Simulation summary

Pd3PtW2, (110)-oriented slab, about 9 Å thick (on the ordered crystal's own axes)
functional: rev-vdW-DF2
DOS near EF (about ±0.2 eV): 0.593 states/eV per atom

InSiTe3 (#162), Mg_In, 1 in 6
functional: r²SCAN+D4
remark: doubtful: it includes the strain energy of another functional's geometry
substitutional energy: -0.51 eV

Zr4Pd4Cu4Ga2AlIn (I-42m)
functional: GGA-PBEsol
enthalpy of formation: -0.56 eV/atom

CoSe (R-3m), sheet, 1 layer
functional: LDA
remark: doubtful: it includes the strain energy of another functional's geometry
enthalpy of formation: -0.23 eV/atom

Cs2LaLuS4 (P-3m1)
functional: r²SCAN
a: 4.164 angstrom
unit cell dimension c: 16.13 angstrom

CaSr5 (#123)
functional: r²SCAN
DOS near EF (about ±0.2 eV): 1.433 states/eV per atom

Au3RbSe2 (#164)
functional: vdW-DF
Hill shear modulus: 7.54 GPa
Young's modulus (Voigt–Reuss–Hill average): 19.25 GPa
elastic tensor component C11: 30.17 GPa
elastic tensor component C12: 13.54 GPa
elastic tensor component C13: 10.09 GPa
elastic tensor component C33: 13.96 GPa

ZrTiPd14 (P4/mmm)
functional: GGA-PBEsol
DOS near EF (about ±0.4 eV): 0.973 states/eV per atom

W8Ge2GaSi13 (#44), far pair
functional: r²SCAN+SOC
DOS near EF (about ±0.4 eV): 0.192 states/eV per atom

RuW2Ta3 (#123), (110) slab, 9.0 Å film
functional: r²SCAN
DOS near EF (about ±0.2 eV): 0.739 states/eV per atom

Sn3Ga2InAg2 (#21)
functional: r²SCAN
remark: doubtful: the cell and its end members may not have kept one structure
alloy formation enthalpy from the C222 parent compounds Ag2In3Sn3 and Ag2Ga3Sn3: -1.772 meV atom⁻¹

Ti5Co4Cu (P4/mmm), (101) surface, 11.5 Å film
functional: r²SCAN+rVV10
remark: doubtful
E_surf: 2.84 J/m^2